First-principles data

Task: estimate the HSE06 hybrid DFT result for the F(i) defect in zinc-blende cadmium telluride.
Answer: distance between F and its nearest neighbor Te in the +1 charge state 2.09 angstrom